Simulation summary

When tetragonal Na₂ZnSiS₄ (I4̄) is calculated with HSE06+BSE, the n at 589 nm including e–h interaction is 2.316.

We ran r2SCAN on tetragonal Zn₄SnTe₅ (I4/mmm) and found that its enthalpy of formation is -0.21 eV atom⁻¹.

We ran LDA (VWN) on tetragonal BaFe₂C₂ (I4/mmm) (+1.5% biaxial strain in the (001) plane) and found that its average DOS within approximately ±0.2 eV of the Fermi level is 0.575 states/eV per atom.

We ran r2SCAN on AuBr (I41/amd) (on the lattice of AuCl) and found that its reciprocal of the direction-averaged inverse hole effective mass is 0.310 m_e.

We ran PBEsol on tetragonal Cs₂TeCl₄I₂ (I4/mmm) and found that its c33 is 12.09 GPa, its c44 is 5.85 GPa, its largest normal-mode wavenumber at the simulation cell's Brillouin-zone center is 258.3 cm⁻¹, its Poisson's ratio from the Hill-averaged bulk and shear moduli is 0.303, its longitudinal sound velocity vl (polycrystalline) is 2.086 km/s and its polycrystalline shear wave velocity is 1.110 km/s.

When tetragonal PdMn₈ (I4/mmm) is calculated with r²SCAN+rVV10 (remark: doubtful: a missing or small moment may come from starting with too little spin, or none), the average DOS within approximately ±0.2 eV of the Fermi level is 1.167 states/eV per atom.

When Ir3InAl2 (P4/mmm) is calculated with PET-OMat-S (machine-learned potential), the bulk modulus K is 199 GPa.

When rhombohedral Sr₂NiGe (R3m) is calculated with SevenNet-0 (machine-learned potential), the c44 is 2.42 GPa and the Poisson's ratio from the Hill-averaged bulk and shear moduli is 0.295.